Simulation summary

r2SCAN gives CaBr4 in P-1 a shear modulus of 8 GPa and a Young's modulus of 21 GPa. r2SCAN predicts that ordered Mg₀.₈Hg₀.₂S in Cmc2₁ has a shear modulus of 20 GPa and a Young's modulus of 53 GPa.